Simulation summary

Q: What does HSE06 with spin–orbit coupling give for electrons in the conduction band of ZnCu₂SiSe₃S in Cm?
A: The Seebeck coefficient at 600 K (doping 1e+18 per cm³) is -365 μV/K, the Seebeck coefficient at 600 K (doping 1e+19 per cm³) is -181 μV/K and the Seebeck coefficient at 600 K (doping 1e+20 per cm³) is -90 μV/K.

Task: estimate the r2SCAN result for the barium tin oxide BaSn₃O₄ in P6̄2c.
Answer: energy above hull 33 meV/atom, cohesive energy 4.75 eV/atom, density 5.93 g/cm³ and formation energy with spin-orbit coupling -1.849 eV/atom

Q: What does r2SCAN give for Sm₃Si₆N₁₁ in P4bm?
A: The rms displacement along one axis at 0 K (Sm) is 0.031 Å, the rms displacement along one axis at 0 K (Si) is 0.038 Å and the rms displacement along one axis at 0 K (N) is 0.052 Å.

Task: estimate the HSE06 with spin–orbit coupling result for electrons in the conduction band of Hg₂GeO₄ in Fddd.
Answer: Seebeck coefficient at 600 K (doping 1e+18 per cm³) -469 μV/K, Seebeck coefficient at 600 K (doping 1e+19 per cm³) -274 μV/K and Seebeck coefficient at 600 K (doping 1e+20 per cm³) -107 μV/K